With dielectric-dependent r2SCAN hybrid on r2SCAN geometries, we obtain for the 90° Shockley partial dislocation in boron monoarsenide (BAs) [No. 216] (Burgers vector 1/6⟨112⟩, line along ⟨110⟩, glide plane (111), core structure: glide set, with the single-period reconstruction, dipole array with cores 16 Å apart) (remark: the same calculation in r2SCAN missed its lab check; the cell has little or no gap, so it may not be converged; an electronic state is unsure) an average excess core energy per unit length of the As and B cores over the most stable r2SCAN structure of 0.066 eV/Å. With dielectric-dependent r2SCAN hybrid on r2SCAN geometries, we obtain for the 90° Shockley partial dislocation in aluminium antimonide (AlSb) [No. 216] (Burgers vector 1/6⟨112⟩, line along ⟨110⟩, glide plane (111), core structure: glide set, with the single-period reconstruction, dipole array with cores 21 Å apart) (remark: the same calculation in r2SCAN missed its lab check; the cell has little or no gap, so it may not be converged; an electronic state is unsure) an average excess core energy per unit length of the Al and Sb cores over the most stable r2SCAN structure of 0.039 eV/Å. Calculations on the perfect screw dislocation in AlAs [F-43m] (Burgers vector 1/2⟨110⟩, line along ⟨110⟩, core structure: glide set, reconstructed with a double period, dipole array with cores 20 Å apart) with dielectric-dependent r2SCAN hybrid on r2SCAN geometries (remark: the same calculation in r2SCAN missed its lab check) yield a core energy relative to the lowest-energy core structure in r2SCAN of 0.033 eV/Å. Calculations on the 90° Shockley partial in BP [F-43m] (Burgers vector 1/6⟨112⟩, line along ⟨110⟩, glide plane (111), core structure: glide set, with the single-period reconstruction, dipole array with cores 16 Å apart) with DFT-r2SCAN (remark: this method missed its lab check; the cell has little or no gap, so it may not be converged) yield an average excess core energy per unit length of the B and P cores over the most stable r2SCAN structure of 0.093 eV/Å.